Calculated properties

We ran ωB97M-V/SMD//B3LYP-D4 on the second transition state in the aqueous cleavage of the Si-O bond of Si(CH3)(OH)2-OH (a cluster model of a low-k organosilicate) by water (3 further explicit waters, in pure water, associative path; at this point: Si-O breaks and 2 H transfers) and found that its Si-O Wiberg bond order (bond to the leaving group) is 0.47, its intrinsic atomic orbital charge on the central Si is 1.77 e and its intrinsic atomic orbital charge on the leaving O is -0.88 e. We ran ωB97M-V/SMD//B3LYP-D4 on the first intermediate for cleavage by aqueous F⁻ of the Si–O bond joining SiF3 to OSi(OH)3 in a SiO2 cluster model (1 further explicit water, etchant at 1 mol/L, associative path; at this point: adduct) and found that its Si-O Wiberg bond order (bond to the leaving group) is 0.68, its intrinsic atomic orbital charge on the central Si is 2.06 e and its intrinsic atomic orbital charge on the leaving O is -1.03 e. We ran ωB97M-V/SMD//B3LYP-D4 on aqueous SiF-O at a bridgehead of the cage Si(OSiH2O)3SiH (before any attack on the bond shown by the dash) and found that its Si-O Wiberg bond order (bond to the leaving group) is 0.74, its intrinsic atomic orbital charge on the central Si is 2.01 e, its intrinsic atomic orbital charge on the leaving O is -1.01 e, its HOMO energy is -10.830 eV and its LUMO energy (may be a diffuse state) is 0.785 eV. We ran ωB97M-V/SMD//B3LYP-D4 on the second transition state in the aqueous cleavage of the Si-O bond of Si(C(CH3)3)(OH)2-OSiH3 (a cluster model of a low-k film or a silane's monolayer) by H3PO4 (3 further explicit waters, etchant at 1 mol/L, associative path; at this point: H transfer) and found that its Si-O Wiberg bond order (bond to the leaving group) is 0.43, its intrinsic atomic orbital charge on the central Si is 1.76 e and its intrinsic atomic orbital charge on the leaving O is -0.88 e.